Computed values

compound & case & theory & integrated spin magnetization in the atom's Voronoi volume [electrons] \\
\hline
hafnon (HfSiO4) & titanium dopant on a hafnium site (Ti_{Hf}), charge -1, spin 1/2, about D2d symmetry, nucleus: Si with 4 O at 1.61 to 1.63 Å, 3.6 Å from the atom with the most spin, mean of 4 alike & r2SCAN on HSE06 geometries & 0.002 \\
4H-SiC & vacancy–sulfur complex (V_{Si}–S_{C}), 4H polytype, charge -1, spin 1/2, on the hexagonal site of C and the quasi-cubic site of Si, about C1 symmetry, nucleus: C with 3 Si at 1.84 to 1.85 Å, with the most spin & r2SCAN on HSE06 geometries & 0.697 \\